We ran GGA-PBEsol on ZrNbFe2Ir2Ga2 in P-4m2, tetragonal and found that its near-Fermi-level density of states (DOS, window half-width ≈ 0.2 eV) is 0.341 states/eV per atom, its spin polarization around the Fermi energy is 63.27 % and its largest atomic spin magnetic moment is 0.538 μB.